{"formula": "5-cation-layer free-standing R3 HfO₂(111) slab", "case": "indexed on a 5.1 × 5.1 × 5.1 Å cell, 1×2 cell, with 1 × (O²⁻ added on the positive face and O²⁻ taken off on the negative face) per 88 Å² cell, faces named by its polarization as cut", "xc": "r2SCAN+rVV10", "remark": "not checked against measurements; the film left that phase as it relaxed, and what it became depends on the search", "surface excess energy per unit area relative to the parent crystal, averaged over both sides [J/m2]": 1.166, "energy with respect to the bulk monoclinic (P21/c) phase [meV per cation]": 509.8, "vacuum level difference between the polar faces (positive minus negative) [eV]": 0.02}